crystal	space group	case	functional	remark	result
gaseous TeMe(NHtBu)⁺	-	doublet, cation of: (tert-butylamido)(methyl)tellurium	ωB97X-D3(BJ)	the ion is at best metastable	central atom–ligand distance d(Te–C) 2.099 angstrom; R_Te–N 1.933 angstrom; C–Te–N angle 95 degrees
a 4-atom Mg cluster on bare WC(0001), ending in W	-	lowest form found, unreacted with the surface	r2SCAN+rVV10	this method missed its lab check	island binding energy per atom with respect to well-separated adatoms (> 0 if bound) 0.18 eV; E_form per atom (vs. bulk metal) -0.35 eV; E_bind per atom, free-atom reference (positive = stable) 2.16 eV; fragmentation energy into adsorbed clusters of 2 and 2 atoms 0.38 eV
alpha-quartz SiO2	P3221	Ge on Si's site next to Mg on Si's site, in its lowest form at each charge	DFT (r2SCAN)	depends on the cell's size; not checked against measurements	P_min (q = 0), lowest principal value of the elastic dipole tensor P_ij (P > 0 for expansion) -12.2 eV; intermediate principal elastic dipole component, charge 0 (sign convention: positive = expansive) 8.8 eV; highest principal component of the elastic dipole tensor, P_max (charge state 0, positive for expansion of the host) 16.5 eV
amorphous indium gallium zinc oxide with an atomic ratio of In:Ga:Zn = 2:1:1	-	O atom (bonded to 3 In at 2.01 to 2.18 Å), defect-free, quenched sample 8	LAK on r2SCAN geometries	such values missed their lab check; a learned potential made the glass	¹⁷O C_Q 3.82 MHz
N vacancy close to the Si(111)/Si3N4 interface	-	3.2 Å into the amorphous Si3N4 from interface 1, at a site bonded to 3 Si	hybrid DFT (HSE06)	one site in one model; shallow levels aren't counted	stable charge state at the Si VBM 1 e; equilibrium charge state at E_F = E_C in Si -1 e
gas-phase reaction MoO2Br2 + SiCl(OSiH3)3 → MoO2BrCl + SiBr(OSiH3)3	-	second reactant: a molecular model of a chloride; surface modeled: silica	transition-state theory with Eckart tunneling on r2SCAN-D4//ωB97X-D3(BJ)	not checked against measurements	log10 of the high-pressure-limit rate constant (cm³ molecule⁻¹ s⁻¹) at 100 °C -34.1; log10 of the high-pressure-limit rate constant (cm³ molecule⁻¹ s⁻¹) at 200 °C -30.5; log10 of the high-pressure-limit rate constant (cm³ molecule⁻¹ s⁻¹) at 300 °C -28.1; log10 of the high-pressure-limit rate constant (cm³ molecule⁻¹ s⁻¹) at 400 °C -26.4
C diffusion along the Ir(111)/Si-terminated 3C-SiC(111) coincidence interface	-	matched at 4:3 surface cells, rotated by 30°, SiC strained by 1.9% and 1.9%	DFT (r2SCAN)	this method missed its lab check; an idealized interface	migration activation energy E_m of the C interstitial along [-101] 1.32 eV; migration activation energy E_m of the C interstitial along [1-21] 1.32 eV
intermediate, Si-N cleavage in Si(NHSiH3)(OH)2-NHSiH3 by H2PO4⁻ (aq), SiN_x cluster model	-	3 further explicit waters, etchant at 1 mol/L, associative path; at this point: adduct	B3LYP-D4/C-PCM	-	Si–N(leaving group) distance 2.056 angstrom